{"formula": "BaIrZn2", "sg": "No. 63", "case": "(100) surface plane", "xc": "the study of adsorption in HSE06+D4 (starting from r2SCAN's structures)", "carbon adsorption energy E_ads at the HSE06-D4 level [eV]": 3.03, "oxygen adsorption energy E_ads at the HSE06-D4 level [eV]": -1.10, "E_ads(C) − E_ads(O) (HSE06+D4) [eV]": 4.124}